Simulation summary

Task: estimate the r2SCAN with spin–orbit coupling result for Cr2Pt9Ag (space group P4/mmm, #123).
Answer: magneto-crystalline anisotropy energy density K_MCA -0.22 MJ/m³ and magneto-crystalline anisotropy energy E_MCA -0.12 meV per magnetic atom

Q: What does r2SCAN with spin–orbit coupling give for NbMn2Ni9 (space group P4/mmm, #123)?
A: The magneto-crystalline anisotropy energy density K_MCA is -0.14 MJ/m³ and the magneto-crystalline anisotropy energy E_MCA is -0.021 meV per magnetic atom.

Q: What does r2SCAN with spin–orbit coupling give for tavorite LiV(PO4)F?
A: The magneto-crystalline anisotropy energy density K_MCA is 0.025 MJ/m³ and the magneto-crystalline anisotropy energy E_MCA is 0.013 meV per magnetic atom.

Q: What does r2SCAN with spin–orbit coupling give for Fr2RbVF6 (space group R-3m, #166)?
A: The magneto-crystalline anisotropy energy density K_MCA is -0.092 MJ/m³ and the magneto-crystalline anisotropy energy E_MCA is -0.12 meV per magnetic atom.

Q: What does r2SCAN with spin–orbit coupling give for La2FeRuSi2 (space group P-4m2, #115)?
A: The magneto-crystalline anisotropy energy density K_MCA is -0.30 MJ/m³ and the magneto-crystalline anisotropy energy E_MCA is -0.23 meV per magnetic atom.

Q: What does r2SCAN with spin–orbit coupling give for Fe5C2 (space group C2/c, #15)?
A: The magneto-crystalline anisotropy energy density K_MCA is 0.0018 MJ/m³ and the magneto-crystalline anisotropy energy E_MCA is 0.0001 meV per magnetic atom.

Task: estimate the r2SCAN with spin–orbit coupling result for Ac3Al2CrO9 (space group P-3m1, #164).
Answer: magneto-crystalline anisotropy energy density K_MCA 0.0049 MJ/m³

Task: estimate the r2SCAN with spin–orbit coupling result for NiRh9Ir2 (space group P4/mmm, #123).
Answer: magneto-crystalline anisotropy energy density K_MCA -0.17 MJ/m³ and magneto-crystalline anisotropy energy E_MCA -0.17 meV per magnetic atom

Q: What does r2SCAN with spin–orbit coupling give for NbNiPd6 (space group Fmmm, #69)?
A: The magneto-crystalline anisotropy energy density K_MCA is 0.040 MJ/m³ and the magneto-crystalline anisotropy energy E_MCA is 0.029 meV per magnetic atom.

Task: estimate the r2SCAN with spin–orbit coupling result for Rh2PtIn (space group I-4m2, #119).
Answer: magneto-crystalline anisotropy energy density K_MCA -7.16 MJ/m³ and magneto-crystalline anisotropy energy E_MCA -1.4 meV per magnetic atom

Task: estimate the r2SCAN with spin–orbit coupling result for CaLa2Ni9 (space group R3m).
Answer: magneto-crystalline anisotropy energy density K_MCA -0.045 MJ/m³ and magneto-crystalline anisotropy energy E_MCA -0.0062 meV per magnetic atom

Q: What does r2SCAN with spin–orbit coupling give for CuZrTiSe4 (space group Imma, #74)?
A: The magneto-crystalline anisotropy energy density K_MCA is 0.022 MJ/m³ and the magneto-crystalline anisotropy energy E_MCA is 0.021 meV per magnetic atom.

Q: What does r2SCAN with spin–orbit coupling give for ReC2O2I2 (space group R-3)?
A: The magneto-crystalline anisotropy energy density K_MCA is 0.065 MJ/m³ and the magneto-crystalline anisotropy energy E_MCA is 0.20 meV per magnetic atom.

Task: estimate the r2SCAN with spin–orbit coupling result for C16H12MnN8 (space group C2/c, #15).
Answer: magneto-crystalline anisotropy energy density K_MCA 0.0029 MJ/m³ and magneto-crystalline anisotropy energy E_MCA 0.0074 meV per magnetic atom

Q: What does r2SCAN with spin–orbit coupling give for Na2InMoF8 (space group Cmmm, #65)?
A: The magneto-crystalline anisotropy energy density K_MCA is 0.61 MJ/m³, the magneto-crystalline anisotropy energy E_MCA is 0.64 meV per magnetic atom, the μ₀H_K is 7.4 T, the magnetic hardness parameter √(K/(μ₀M_s²)) is 4.24 and the theoretical maximum energy product is 8 kJ/m³.

Task: estimate the r2SCAN with spin–orbit coupling result for ZrCo4Ga3 (space group R-3m, #166).
Answer: magneto-crystalline anisotropy energy density K_MCA 0.033 MJ/m³ and magneto-crystalline anisotropy energy E_MCA 0.0053 meV per magnetic atom

Task: estimate the r2SCAN with spin–orbit coupling result for ScZr2TiO (space group P4/mmm, #123).
Answer: magneto-crystalline anisotropy energy density K_MCA -0.11 MJ/m³ and magneto-crystalline anisotropy energy E_MCA -0.061 meV per magnetic atom

Task: estimate the r2SCAN with spin–orbit coupling result for CoNi12Al3 (space group P4/mmm).
Answer: magneto-crystalline anisotropy energy density K_MCA 0.34 MJ/m³, magneto-crystalline anisotropy energy E_MCA 0.062 meV per magnetic atom, μ₀H_K 1.8 T, magnetic hardness parameter √(K/(μ₀M_s²)) 1.35 and theoretical maximum energy product 47 kJ/m³

Q: What does r2SCAN with spin–orbit coupling give for NbCo2Ir (space group P4/mmm, #123)?
A: The magneto-crystalline anisotropy energy density K_MCA is 1.83 MJ/m³, the magneto-crystalline anisotropy energy E_MCA is 0.30 meV per magnetic atom, the μ₀H_K is 13 T, the magnetic hardness parameter √(K/(μ₀M_s²)) is 4.18 and the theoretical maximum energy product is 26 kJ/m³.

Q: What does r2SCAN with spin–orbit coupling give for Ni2Pd3Pt3 (space group Immm)?
A: The magneto-crystalline anisotropy energy density K_MCA is 0.76 MJ/m³, the magneto-crystalline anisotropy energy E_MCA is 0.27 meV per magnetic atom, the μ₀H_K is 4.6 T, the magnetic hardness parameter √(K/(μ₀M_s²)) is 2.37 and the theoretical maximum energy product is 34 kJ/m³.

Task: estimate the r2SCAN with spin–orbit coupling result for TaWCo6 (space group P-6m2, #187).
Answer: magneto-crystalline anisotropy energy density K_MCA 0.46 MJ/m³ and magneto-crystalline anisotropy energy E_MCA 0.045 meV per magnetic atom

Q: What does r2SCAN with spin–orbit coupling give for L21 Fe2TaGa?
A: The magneto-crystalline anisotropy energy density K_MCA is 2.33 MJ/m³ and the magneto-crystalline anisotropy energy E_MCA is 0.39 meV per magnetic atom.

Task: estimate the r2SCAN with spin–orbit coupling result for BaCuVS3 (space group Cmcm, #63).
Answer: magneto-crystalline anisotropy energy density K_MCA 0.027 MJ/m³ and magneto-crystalline anisotropy energy E_MCA 0.020 meV per magnetic atom

Q: What does r2SCAN with spin–orbit coupling give for VFe2Pd9 (space group P4/mmm)?
A: The magneto-crystalline anisotropy energy density K_MCA is -0.25 MJ/m³ and the magneto-crystalline anisotropy energy E_MCA is -0.089 meV per magnetic atom.